Calculated properties

Task: estimate the GW (G₀W₀@r2SCAN) result for triclinic Al2Te2BrI (P1).
Answer: theoretical band gap 3.70 eV

Q: What does HSE06 give for the (100) surface of MnAg3Se4 (I-42m) (8.8 Å film)?
A: The theoretical band gap is 0.00 eV.

Task: estimate the HSEsol result for monoclinic SiGeS4 (P21).
Answer: theoretical band gap 3.55 eV

Q: What does r2SCAN give for monoclinic AlNaSe2 (C2/c)?
A: The theoretical band gap is 3.31 eV.

Q: What does DD-RSH-CAM give for monoclinic Bi2CaLi4 (C2/m)?
A: The theoretical band gap is 0.91 eV.

Task: estimate the HSE06 result for the (010) surface plane of orthorhombic Zn4Ca3 (Immm) (6.6 Å thin film).
Answer: theoretical band gap 0.00 eV

Task: estimate the HSEsol result for the (0001) surface of Fe2Ga3 (P-3m1) (4.9 Å film).
Answer: theoretical band gap 0.00 eV

Q: What does HSEsol give for tetragonal LaMg8 (I4/mmm)?
A: The theoretical band gap is 0.00 eV.